Simulation summary

Within PBEsol on HSE06 bands + spin-orbit coupling, orthorhombic InGa2AlAs4 (space group No. 38) is found to have an electron mobility (directional average, 300 K) of 4815 cm²/Vs and a μ_p at room temperature (isotropic average) of 333.1 cm²/Vs.
Within PBEsol on HSE06 bands + spin-orbit coupling, cubic Ca2Sn (space group Fm-3m) (-1% uniaxial strain along [001]) is found to have an electron mobility (directional average, 300 K) of 140.5 cm²/Vs, an electron mobility μ_e in the loading direction at room temperature of 148.3 cm²/Vs, an average electron mobility perpendicular to the stress at room temperature of 136.6 cm²/Vs, a μ_p at room temperature (isotropic average) of 12.30 cm²/Vs, a hole mobility along the stress direction at room temperature of 15.34 cm²/Vs and an average hole mobility perpendicular to the stress at room temperature of 10.78 cm²/Vs.
Within PBEsol on HSE06 bands + spin-orbit coupling, 1T-HfS2 (space group No. 164) (at 4.5 GPa) is found to have an electron mobility (directional average, 300 K) of 42.64 cm²/Vs, a basal-plane component of the electron mobility tensor at room temperature of 53.98 cm²/Vs, a μ_p at room temperature (isotropic average) of 62.65 cm²/Vs, a 300 K ab-plane hole mobility μ_h of 31.67 cm²/Vs and a 300 K hole mobility along the crystallographic c axis of 124.6 cm²/Vs.
tetragonal SiS2 (space group No. 122) (+0.8% (100) biaxial strain) was studied in PBEsol on HSE06 bands + spin-orbit coupling, where its electron mobility (directional average, 300 K) equals 123.0 cm²/Vs, its electron mobility at room temperature averaged over directions in the strained plane equals 128.7 cm²/Vs, its electron mobility μ_e normal to the strain plane at room temperature equals 111.4 cm²/Vs, its μ_p at room temperature (isotropic average) equals 22.46 cm²/Vs, its mean μ_p within the strained plane at room temperature equals 20.49 cm²/Vs and its out-of-plane hole mobility at room temperature (normal to the strain plane) equals 26.39 cm²/Vs.
trigonal BaCaLi2P2 (space group No. 164) was studied in PBEsol on HSE06 bands + spin-orbit coupling, where its electron mobility (directional average, 300 K) equals 42.54 cm²/Vs, its basal-plane component of the electron mobility tensor at room temperature equals 54.67 cm²/Vs, its electron mobility parallel to c at room temperature equals 18.27 cm²/Vs, its μ_p at room temperature (isotropic average) equals 102.9 cm²/Vs, its 300 K ab-plane hole mobility μ_h equals 70.89 cm²/Vs and its 300 K hole mobility along the crystallographic c axis equals 166.8 cm²/Vs.
trigonal ScGa2AlN4 (space group No. 156) (-1.5% (0001) biaxial strain) was studied in PBEsol on HSE06 bands + spin-orbit coupling, where its electron mobility (directional average, 300 K) equals 88.74 cm²/Vs, its electron mobility at room temperature averaged over directions in the strained plane equals 110.8 cm²/Vs, its electron mobility μ_e normal to the strain plane at room temperature equals 44.57 cm²/Vs, its μ_p at room temperature (isotropic average) equals 30.25 cm²/Vs, its mean μ_p within the strained plane at room temperature equals 45.35 cm²/Vs and its out-of-plane hole mobility at room temperature (normal to the strain plane) equals 0.061 cm²/Vs.
Experimentally, Al0.25Ga0.75N (alloy, amorphous) has an electron mobility of 63.1 cm²/(V s) (film, 4.6e+10 carriers per cm³, Hall mobility, undoped, pulsed laser deposited). Within PBEsol on HSE06 bands + spin-orbit coupling, cubic Ga3AlN4 (space group No. 215) (+1.6% strain applied along the [001] axis) is found to have an electron mobility (directional average, 300 K) of 1356 cm²/Vs, an electron mobility μ_e in the loading direction at room temperature of 1359 cm²/Vs, an average electron mobility perpendicular to the stress at room temperature of 1354 cm²/Vs, a μ_p at room temperature (isotropic average) of 69.02 cm²/Vs, a hole mobility along the stress direction at room temperature of 57.79 cm²/Vs and an average hole mobility perpendicular to the stress at room temperature of 74.63 cm²/Vs.
In the lab, BN (cubic, F-43m) shows a hole mobility of 500 cm²/(V s) (300 K, p-type, acceptor concentration 5e18 cm-3). In the lab, unstrained BN (cubic, F-43m) shows an electron mobility of 200 cm²/(V s) (300 K). wurtzite BN (+1.2% strain applied along the [1-100] axis) was studied in PBEsol on HSE06 bands + spin-orbit coupling, where its electron mobility (directional average, 300 K) equals 2378 cm²/Vs, its electron mobility μ_e in the loading direction at room temperature equals 2169 cm²/Vs, its average electron mobility perpendicular to the stress at room temperature equals 2483 cm²/Vs, its μ_p at room temperature (isotropic average) equals 655.4 cm²/Vs, its hole mobility along the stress direction at room temperature equals 425.6 cm²/Vs and its average hole mobility perpendicular to the stress at room temperature equals 770.3 cm²/Vs.
cubic Li3Sb (space group No. 225) (+1% (001) biaxial strain) was studied in PBEsol on HSE06 bands + spin-orbit coupling, where its electron mobility (directional average, 300 K) equals 140.0 cm²/Vs, its electron mobility at room temperature averaged over directions in the strained plane equals 164.9 cm²/Vs and its electron mobility μ_e normal to the strain plane at room temperature equals 90.02 cm²/Vs.
rhombohedral GaAlB2N4 (space group No. 160) was studied in PBEsol on HSE06 bands + spin-orbit coupling, where its electron mobility (directional average, 300 K) equals 214.0 cm²/Vs, its basal-plane component of the electron mobility tensor at room temperature equals 184.0 cm²/Vs, its electron mobility parallel to c at room temperature equals 273.9 cm²/Vs, its electron mobility at room temperature averaged over directions in the strained plane equals 184.0 cm²/Vs, its electron mobility μ_e normal to the strain plane at room temperature equals 273.9 cm²/Vs and its μ_p at room temperature (isotropic average) equals 28.78 cm²/Vs.
Within PBEsol on HSE06 bands + spin-orbit coupling, tetragonal Ga2AlBN4 (space group No. 111) is found to have an electron mobility (directional average, 300 K) of 877.8 cm²/Vs, a basal-plane component of the electron mobility tensor at room temperature of 849.7 cm²/Vs, an electron mobility parallel to c at room temperature of 933.9 cm²/Vs, a μ_p at room temperature (isotropic average) of 85.57 cm²/Vs, a 300 K ab-plane hole mobility μ_h of 88.19 cm²/Vs and a 300 K hole mobility along the crystallographic c axis of 80.32 cm²/Vs.
TiAuIn (space group F-43m) was studied in PBEsol on HSE06 bands + spin-orbit coupling, where its electron mobility (directional average, 300 K) equals 256.4 cm²/Vs, its electron mobility at room temperature averaged over directions in the strained plane equals 256.4 cm²/Vs, its electron mobility μ_e normal to the strain plane at room temperature equals 256.4 cm²/Vs, its μ_p at room temperature (isotropic average) equals 48.15 cm²/Vs, its mean μ_p within the strained plane at room temperature equals 48.15 cm²/Vs and its out-of-plane hole mobility at room temperature (normal to the strain plane) equals 48.15 cm²/Vs.
Within PBEsol on HSE06 bands + spin-orbit coupling, rhombohedral LiBiS2 (space group No. 166) (+0.75% (0001) biaxial strain) is found to have an electron mobility (directional average, 300 K) of 63.89 cm²/Vs, an electron mobility at room temperature averaged over directions in the strained plane of 85.93 cm²/Vs and an electron mobility μ_e normal to the strain plane at room temperature of 19.82 cm²/Vs.
Within PBEsol on HSE06 bands + spin-orbit coupling, hexagonal MgMoN2 (space group No. 194) is found to have an electron mobility (directional average, 300 K) of 152.7 cm²/Vs, a basal-plane component of the electron mobility tensor at room temperature of 229.0 cm²/Vs, an electron mobility parallel to c at room temperature of 0.007 cm²/Vs, an electron mobility at room temperature averaged over directions in the strained plane of 229.0 cm²/Vs, an electron mobility μ_e normal to the strain plane at room temperature of 0.007 cm²/Vs and a μ_p at room temperature (isotropic average) of 498.4 cm²/Vs.
tetragonal SnGeSi6 (space group No. 111) (+1.2% (001) biaxial strain) was studied in PBEsol on HSE06 bands + spin-orbit coupling (remark: doubtful), where its electron mobility (directional average, 300 K) equals 3235 cm²/Vs, its electron mobility at room temperature averaged over directions in the strained plane equals 2722 cm²/Vs, its electron mobility μ_e normal to the strain plane at room temperature equals 4259 cm²/Vs, its μ_p at room temperature (isotropic average) equals 1357 cm²/Vs, its mean μ_p within the strained plane at room temperature equals 1256 cm²/Vs and its out-of-plane hole mobility at room temperature (normal to the strain plane) equals 1559 cm²/Vs.
When AlP (phase not stated) is measured, the electron mobility is 80 cm²/(V s) (300 K, Hall mobility, relatively pure samples). When AlP (sphalerite) is measured, the electron mobility is 80 cm²/(V s) (298 K). When AlP (zincblende, F-43m) is measured, the electron mobility is 80 cm²/(V s) (300 K, high-purity). Within PBEsol on HSE06 bands + spin-orbit coupling, 2H-AlP is found to have an electron mobility (directional average, 300 K) of 323.9 cm²/Vs, a basal-plane component of the electron mobility tensor at room temperature of 420.7 cm²/Vs, an electron mobility parallel to c at room temperature of 130.5 cm²/Vs, an electron mobility at room temperature averaged over directions in the strained plane of 420.7 cm²/Vs, an electron mobility μ_e normal to the strain plane at room temperature of 130.5 cm²/Vs and a μ_p at room temperature (isotropic average) of 105.9 cm²/Vs.
Within PBEsol on HSE06 bands + spin-orbit coupling, hexagonal NaTaSe2 (space group No. 187) is found to have an electron mobility (directional average, 300 K) of 102.7 cm²/Vs, a basal-plane component of the electron mobility tensor at room temperature of 84.27 cm²/Vs, an electron mobility parallel to c at room temperature of 139.5 cm²/Vs, a μ_p at room temperature (isotropic average) of 186.3 cm²/Vs, a 300 K ab-plane hole mobility μ_h of 254.6 cm²/Vs and a 300 K hole mobility along the crystallographic c axis of 49.87 cm²/Vs.
Mg3ZnO4 (space group Pmmm) (-1% uniaxial strain along [010]) was studied in PBEsol on HSE06 bands + spin-orbit coupling, where its electron mobility (directional average, 300 K) equals 237.3 cm²/Vs, its electron mobility μ_e in the loading direction at room temperature equals 248.3 cm²/Vs and its average electron mobility perpendicular to the stress at room temperature equals 231.9 cm²/Vs.
tetragonal BeCdO2 (space group No. 122) was studied in PBEsol on HSE06 bands + spin-orbit coupling, where its electron mobility (directional average, 300 K) equals 114.5 cm²/Vs, its basal-plane component of the electron mobility tensor at room temperature equals 126.1 cm²/Vs, its electron mobility parallel to c at room temperature equals 91.31 cm²/Vs, its electron mobility μ_e in the loading direction at room temperature equals 126.1 cm²/Vs and its average electron mobility perpendicular to the stress at room temperature equals 108.7 cm²/Vs.
orthorhombic MgZn3O4 (space group No. 65) (-2.4% strain applied along the [100] axis) was studied in PBEsol on HSE06 bands + spin-orbit coupling, where its electron mobility (directional average, 300 K) equals 285.9 cm²/Vs, its electron mobility μ_e in the loading direction at room temperature equals 297.5 cm²/Vs and its average electron mobility perpendicular to the stress at room temperature equals 280.1 cm²/Vs.
Within PBEsol on HSE06 bands + spin-orbit coupling, trigonal LiAlS2 (space group No. 164) is found to have an electron mobility (directional average, 300 K) of 71.59 cm²/Vs, a basal-plane component of the electron mobility tensor at room temperature of 92.54 cm²/Vs, an electron mobility parallel to c at room temperature of 29.69 cm²/Vs, a μ_p at room temperature (isotropic average) of 16.53 cm²/Vs, a 300 K ab-plane hole mobility μ_h of 22.99 cm²/Vs and a 300 K hole mobility along the crystallographic c axis of 3.614 cm²/Vs.
Within PBEsol on HSE06 bands + spin-orbit coupling, 2H-MoTe2 (space group No. 194) (-0.5% strain applied along the [11-20] axis) (remark: doubtful) is found to have an electron mobility (directional average, 300 K) of 155.0 cm²/Vs.
tetragonal B3As2Sb (space group No. 119) (-1% (001) biaxial strain) was studied in PBEsol on HSE06 bands + spin-orbit coupling, where its electron mobility (directional average, 300 K) equals 1208 cm²/Vs, its electron mobility at room temperature averaged over directions in the strained plane equals 952.8 cm²/Vs, its electron mobility μ_e normal to the strain plane at room temperature equals 1718 cm²/Vs, its μ_p at room temperature (isotropic average) equals 5875 cm²/Vs, its mean μ_p within the strained plane at room temperature equals 5485 cm²/Vs and its out-of-plane hole mobility at room temperature (normal to the strain plane) equals 6656 cm²/Vs.
wurtzite BAs (space group No. 186) (-4.5% strain applied along the [0001] axis) was studied in PBEsol on HSE06 bands + spin-orbit coupling, where its electron mobility (directional average, 300 K) equals 645.7 cm²/Vs, its electron mobility μ_e in the loading direction at room temperature equals 218.9 cm²/Vs and its average electron mobility perpendicular to the stress at room temperature equals 859.1 cm²/Vs.
cubic LiNbIrGa (space group No. 216) was studied in PBEsol on HSE06 bands + spin-orbit coupling, where its electron mobility (directional average, 300 K) equals 417.6 cm²/Vs and its μ_p at room temperature (isotropic average) equals 541.1 cm²/Vs.
orthorhombic AlB2N3 (space group No. 44) was studied in PBEsol on HSE06 bands + spin-orbit coupling, where its electron mobility (directional average, 300 K) equals 714.1 cm²/Vs and its μ_p at room temperature (isotropic average) equals 170.0 cm²/Vs.
orthorhombic InAlAsSb (space group No. 25) was studied in PBEsol on HSE06 bands + spin-orbit coupling, where its electron mobility (directional average, 300 K) equals 3721 cm²/Vs, its electron mobility at room temperature averaged over directions in the strained plane equals 3860 cm²/Vs, its electron mobility μ_e normal to the strain plane at room temperature equals 3445 cm²/Vs, its μ_p at room temperature (isotropic average) equals 656.2 cm²/Vs, its mean μ_p within the strained plane at room temperature equals 338.4 cm²/Vs and its out-of-plane hole mobility at room temperature (normal to the strain plane) equals 1292 cm²/Vs.
rhombohedral MgZnSeTe (space group No. 160) was studied in PBEsol on HSE06 bands + spin-orbit coupling (remark: doubtful), where its electron mobility (directional average, 300 K) equals 570.8 cm²/Vs, its basal-plane component of the electron mobility tensor at room temperature equals 575.0 cm²/Vs, its electron mobility parallel to c at room temperature equals 562.5 cm²/Vs, its electron mobility at room temperature averaged over directions in the strained plane equals 575.0 cm²/Vs, its electron mobility μ_e normal to the strain plane at room temperature equals 562.5 cm²/Vs and its μ_p at room temperature (isotropic average) equals 108.3 cm²/Vs.
When MgO (Fm-3m) is measured, the electron mobility is 10 cm²/(V s). When MgO (rocksalt, Fm-3m) is measured, the electron mobility is 10 cm²/(V s) (300 K, Hall mobility). tetragonal MgO (space group No. 136) was studied in PBEsol on HSE06 bands + spin-orbit coupling, where its electron mobility (directional average, 300 K) equals 291.2 cm²/Vs, its basal-plane component of the electron mobility tensor at room temperature equals 283.1 cm²/Vs and its electron mobility parallel to c at room temperature equals 307.4 cm²/Vs.
hexagonal SiGe (space group No. 187) was studied in PBEsol on HSE06 bands + spin-orbit coupling (remark: doubtful), where its electron mobility (directional average, 300 K) equals 246.6 cm²/Vs, its basal-plane component of the electron mobility tensor at room temperature equals 268.0 cm²/Vs, its electron mobility parallel to c at room temperature equals 203.7 cm²/Vs, its μ_p at room temperature (isotropic average) equals 4621 cm²/Vs and its 300 K ab-plane hole mobility μ_h equals 5906 cm²/Vs.
Within PBEsol on HSE06 bands + spin-orbit coupling, tetragonal ScAlN2 (space group No. 123) (at 6 GPa) (remark: doubtful: the result may have an error that comes from the set-up or the analysis) is found to have an electron mobility (directional average, 300 K) of 575.3 cm²/Vs, a basal-plane component of the electron mobility tensor at room temperature of 825.0 cm²/Vs and an electron mobility parallel to c at room temperature of 75.86 cm²/Vs.
CsLi2P (space group R-3m) was studied in PBEsol on HSE06 bands + spin-orbit coupling, where its electron mobility (directional average, 300 K) equals 79.07 cm²/Vs, its basal-plane component of the electron mobility tensor at room temperature equals 70.16 cm²/Vs and its electron mobility parallel to c at room temperature equals 96.88 cm²/Vs.